Q: What does PBEsol ΔSCF on HSE06 geometries give for an N atom (bonded to 1 Al at 1.90 Å and 3 Ga at 1.95 to 2.00 Å; 3.1 Å from the defect's centre; 1.6 Å into the Al0.25Ga0.75N from the interface at the N face (000-1) of GaN) at an N vacancy (charge 0; spin moment 1 μB; 1.6 Å into the Al0.25Ga0.75N from the interface at the N face (000-1) of GaN) in a stack of pseudomorphic Al0.25Ga0.75N/GaN(0001) (remark: atoms' shifts narrowly missed their lab check; one small model of the interface; the alloy is an ordered stand-in; the mean of any spin-split line)?
A: The N 1s BE shift vs. the same atom without the defect is -0.01 eV.